First-principles data

formula & space group & functional & result & experimental value \\
\hline
ZrI₂ & R3̄m, rhombohedral & HSE06 & calculated least direct gap 1.61 eV & ZrI2 (α (β-MoTe2 type), P21/m): band gap 0.1 eV (approximate, electrical) \\
SrZrSeS₂ & Pnma, orthorhombic & r2SCANh & calculated least direct gap 1.80 eV; calculated band gap with spin-orbit coupling 1.72 eV; density 4.32 g/cm³; energy above competing phases 33 meV/atom & - \\